DFT results

| formula | space group | theory | remark | result |
|---|---|---|---|---|
| Ca3SrN2Br2 | Pm, No. 6 | r²SCAN | - | average electron effective mass 0.65 m_0 |
| MnMgLaSi2 | I-4m2, No. 119 | r²SCAN | - | elastic tensor component C11 149 GPa; elastic tensor component C12 41.3 GPa; elastic tensor component C13 44.3 GPa; elastic tensor component C33 148 GPa; elastic tensor component C44 71.7 GPa; elastic tensor component C66 69.0 GPa |
| Cu3PtPd2 | Cmmm, No. 65 | r²SCAN | - | C_abs/V of a small sphere in water (400–700 nm) 19 μm²/μm³; C_abs/V of a small sphere in water (700–1350 nm) 4.4 μm²/μm³ |
| WTa3Zr2 | R-3m, No. 166 | r²SCAN | - | N_4d(EF) of Zr in states/(eV·Zr atom) 1.46; N_5d(EF) of Ta in states/(eV·Ta atom) 1.31; N_5d(EF) of W in states/(eV·W atom) 0.52 |
| Ga4SrBa | P6/mmm, No. 191 | r²SCAN | - | C_abs/V of a small sphere in water (400–700 nm) 15 μm²/μm³; C_abs/V of a small sphere in water (700–1350 nm) 5.7 μm²/μm³ |
| GaPd2Y | Pnma, No. 62 | r²SCAN | - | interband imaginary permittivity ε″ at 3 eV 12; interband imaginary permittivity ε″ at 5 eV 5.9 |
| AgI2 | P-1 | r2SCAN+rVV10 | - | mean Bader atomic volume of silver 22.6 Å3; mean Bader atomic volume of iodine 41.6 Å3 |
| CoNiRhIr | R3m | r²SCAN | - | magnitude of the Co spin magnetic moment with spin-orbit coupling 2.10 Bohr magnetons; magnitude of the Ni spin magnetic moment with spin-orbit coupling 0.96 Bohr magnetons; magnitude of the Rh spin magnetic moment with spin-orbit coupling 0.39 Bohr magnetons; magnitude of the Ir spin magnetic moment with spin-orbit coupling 0.24 Bohr magnetons |
| Co7Mg4Sb6 | Im-3m, No. 229 | r²SCAN | - | CIELAB lightness 76; CIELAB a* 0.00; b* (CIELAB color) 2; chroma in the CIE L*a*b* colour space 2 |
| MoTaS4 | Cm, No. 8 | r2SCAN+rVV10 | - | elastic tensor component C44 78.3 GPa; elastic tensor component C55 18.0 GPa; elastic tensor component C66 16.8 GPa; elastic tensor component C15 1.7 GPa; elastic tensor component C25 -9.6 GPa; elastic tensor component C35 -24.7 GPa |
| In3CeNa4S8 | R-3m, No. 166 | r²SCAN | - | volume per atom 22 Å^3/atom |
| GaMg2BaGe | I4mm, No. 107 | r²SCAN | - | Ba 5p electron count per atom (filled states) 6.0; occupied Ba 5p band center relative to the Fermi level -13.63 eV; Ga 4s electron count per atom (filled states) 1.5; occupied Ga 4s band center relative to the Fermi level -6.12 eV; Ga 4p electron count per atom (filled states) 3.2; occupied Ga 4p band center relative to the Fermi level -1.75 eV |
| SnCuPt2 | Pmmn, No. 59 | r²SCAN | - | mean Bader atomic volume of platinum 18.6 Å3; mean Bader atomic volume of copper 11.0 Å3; mean Bader atomic volume of tin 14.2 Å3 |
| Sr2SiSe2S2 | P2_1/m, No. 11 | r2SCAN+rVV10 shifted to the HSE06 gap | - | refractive index at 589 nm for light polarized almost perpendicular to the bc plane 2.31; 589 nm refractive index for polarization 6° off the c-axis 2.32; refractive index along the b axis at 589 nm 2.33 |
| CaBaS2 | P6_3/mmc, No. 194 | r2SCAN+rVV10 | - | rigidity modulus 31.2 GPa; E 78.2 GPa; Poisson's ratio 0.25; ρ 3.69 g/cm³; B 52.6 GPa; Ranganathan–Ostoja-Starzewski anisotropy index 0.17 |
| Au5Ba4Ge3 | Cm, No. 8 | r²SCAN | - | DOS at EF 0.30 per eV per atom |
| C40 titanium disilicide | P6_222, No. 180 | r²SCAN | - | CIELAB lightness 73; CIELAB a* 4; b* (CIELAB color) 3; chroma in the CIE L*a*b* colour space 5 |
| ZnSrSb2 | I4/mmm, No. 139 | r2SCAN+rVV10 | - | dNN(Zn–Sb) 2.75 Å; NN Sb–Sb separation 3.09 Å; dNN(Sr–Sb) 3.41 Å |
| Sn2AgCaTe4 | P2/m, No. 10 | r2SCAN+rVV10 | - | dNN(Ag–Te) 3.05 Å; dNN(Sn–Te) 3.09 Å; dNN(Ca–Te) 3.10 Å |
| SnGaLiSe4 | I-4, No. 82 | r2SCAN + spin-orbit coupling | - | spin splitting of the valence band 31 meV; spin-splitting energy ΔE (CB) 0.00 meV |
| MnSe5 | P2/m, No. 10 | r2SCAN+rVV10 | - | convex hull distance ΔE_hull 102 meV/atom; crystal binding energy relative to isolated atoms 3.07 eV atom⁻¹; ρ 5.50 g/cm³ |
| Fe(SeO3)2 | P21/c | r2SCAN+U | - | mean Bader atomic volume of iron 6.9 Å3; mean Bader atomic volume of selenium 15.9 Å3; mean Bader atomic volume of oxygen 15.5 Å3 |
| Cs2GeTe3 | C2/m, No. 12 | r2SCAN+rVV10 | - | Vzz(Ge) -6.97 ×10²¹ V/m²; quadrupole asymmetry parameter for germanium 0.75; Ge quadrupolar coupling constant CQ (absolute value) 33.0 MHz; highest Ge NQR frequency 5.25 MHz |
| Cu2Pt7Y3 | R-3m, No. 166 | r²SCAN | - | ωp 2.93 eV; Fermi velocity vF (rms) 3.11 ×10⁵ m/s; electrical resistivity times electron MFP 18.8 ×10⁻¹⁶ Ω m²; minimum plasma frequency 2.78 eV; highest plasma frequency ωp in any direction 3.00 eV; best-axis ρλ 18.5 ×10⁻¹⁶ Ω m² |
| Hf2Ti3P2 | C2/m | r²SCAN | - | Fermi-level DOS including spin-orbit effects 0.66 per eV per atom; E_coh with spin-orbit coupling 5.67 eV atom⁻¹ |
| SnAl4In3Ba2 | P-4m2, No. 115 | r²SCAN | metallic, and in good metals electrons carry most of the heat | B/G 1.71; compressional wave velocity 4.02 km/s; transverse elastic wave velocity vt 2.31 km/s; mean sound speed 2.56 km/s; Debye temperature θD 254 K; κph,min 0.53 W m⁻¹ K⁻¹ |
| Au3CuLa2 | Pmm2, No. 25 | r²SCAN | - | interband imaginary permittivity ε″ at 3 eV 6.8; interband imaginary permittivity ε″ at 5 eV 5.9 |
| NiAsO4 | I4_1md, No. 109 | r2SCAN+U | - | electron effective mass mn* (density of states) 4.5 m_0; effective density of states for electrons at T = 300 K 2.4e+20 cm^-3; spacing of the two lowest conduction bands in the spin channel of the CBM 0.00 eV; separation between the spin-up and spin-down conduction band minima 1.28 eV; hole eff. mass 3.3 m_0; DOS effective mass m*_DOS (holes) 3.0 m_0 |
| WZrBaO6 | P-31c, No. 163 | r²SCAN | - | elastic tensor component C11 208 GPa; elastic tensor component C12 116 GPa; elastic tensor component C13 50.2 GPa; elastic tensor component C33 88.8 GPa; elastic tensor component C44 30.9 GPa; elastic tensor component C15 16.0 GPa |
| AlMgLa2 | Imm2, No. 44 | r²SCAN | - | ωp 3.39 eV; Fermi velocity vF (rms) 3.65 ×10⁵ m/s; electrical resistivity times electron MFP 17.3 ×10⁻¹⁶ Ω m²; minimum plasma frequency 2.67 eV; highest plasma frequency ωp in any direction 4.04 eV; best-axis ρλ 12.6 ×10⁻¹⁶ Ω m² |
| BaPtCu2 | R3m | r²SCAN | - | ΔEf -0.4 eV atom⁻¹ |
| ThKBr5 | Cmcm, No. 63 | r2SCAN+rVV10 | - | ΔEf -1.9 eV atom⁻¹ |